First-principles data

[RPBE ΔSCF on r2SCAN+rVV10 geometries] bare Cu(111), surface Cu atom (bonded to H and 9 Cu, and to B of the adsorbate; 0.1 Å above the adsorbate-free surface's top heavy atom) beside the adsorbed product of the step B2H6 → H* + B2H5* (B2H6 dissociates at its B-H bond), coverage 1.14 per nm² (remark: its lab check passed, but had no case like this; the product may have lower forms): Cu 2p3/2 core-level binding energy relative to E_F (calibrated against one experimental peak) = 932.88 eV, Cu 2p3/2 relative binding energy (substrate line set to zero) = 0.07 eV